Within PBE0-D3(BJ)//ωB97X-D3(BJ), the gas-phase abstraction reaction of VCl$_{4}$ with CH$_{3}$ to give VCl$_{3}$ and CH$_{3}$Cl (remark: the same calculation in ωB97M-V missed its lab check on activation energies) is found to have a transition-state enthalpy relative to the separated reactants at 298 K for the triplet pathway of -2.3 kJ/mol.